the learned potential PET-MAD (on structures that it relaxed and DFT didn't) run on hexagonal C5 Ta2 W1 Zr2 (P63/mmc), ion: Cu, by: interstitial finished: Cu interstitial migration barrier (MLIP) = 2.07 eV
r²SCAN run on tetragonal Al1 Mn6 Si5 Y1 (P4mm) finished: volume per atom = 14 A^3/atom
HSE run on rhombohedral Lu1 Na1 O2 (R3m) finished: computed minimum direct band gap = 5.13 eV, volumetric mass density = 7.15 g/cc, E_compound − E_competing phases = 25 meV atom⁻¹
r²SCAN run on orthorhombic B4 Hf1 Nb2 (Immm) finished: volumetric mass density = 8.99 g/cc, E_compound − E_competing phases = 12 meV atom⁻¹, cohesive energy per atom = 7.22 eV per atom, total DOS at the Fermi energy = 0.14 per eV per atom
HSE run on rhombohedral F6 Pd1 Sn1 (R-3) finished: formation energy per atom = -2.1 eV per atom
GGA-PBE run on orthorhombic Ba1 Gd1 Li1 Te3 (Cmcm) finished: formation energy per atom = -1.5 eV per atom
r2SCAN+U run on monoclinic Al3 Co2 F15 (P2/m) finished: volume per atom = 13 A^3/atom
HSE run on orthorhombic Ba1 Cu1 Er1 S3 (Cmcm) (remark: 4f levels left out) finished: computed minimum direct band gap = 2.28 eV